DFT results

With PBEsol with ACBN0's U's, we obtain for rhombohedral calcium uranium oxide CaUO$_{4}$ [R$\bar{3}$m, no. 166] an average ACBN0 Hubbard U on the p orbitals of the most electronegative anion of 6.7 eV.